Simulation summary

The recoil ejection of O from the surface of monoclinic HfO₂(001) after fluorination, with 7.6 bridging F per nm² (PKA: O, 2 O-Hf bonds to the surface, depth 0.21 Å below the highest atom, polar angle 50° from the outward normal, random unblocked azimuth, 1.06 nm² cell, 0 K) was studied in HSE06 on r²SCAN geometries (remark: not checked against measurements), where its energy cost of removing a neutral oxygen atom with all atomic positions fixed equals 9.47 eV. Within RPBE on r²SCAN geometries, the recoil ejection of Si from the surface of OH-passivated Si(111) surface with every top Si atom bonded to one OH (kick along the outward normal to Si, 4 Si-Si bonds to the surface, 2.92 Å below the highest atom, 1.15 nm² cell at 0 K) (remark: the same calculation in r2SCAN missed its lab check on differences between elements' cohesive energies) is found to have an energy cost of removing a neutral silicon atom with all atomic positions fixed of 8.09 eV. The recoil ejection of AlF from the surface of initially clean Al(111) with 3.6 F atoms added per nm² (kick along the outward normal to the group AlF as a whole with ligands that it shared with its neighbours, which has 8 Al-Al and 1 F-Al bonds to the surface and whose Al lies 3.72 Å below the highest atom, 0.83 nm² cell at 0 K) was studied in DFT-r2SCAN (remark: this method missed its lab check on differences between elements' cohesive energies), where its energy to remove a neutral AlF fragment to infinity without any relaxation equals 3.83 eV.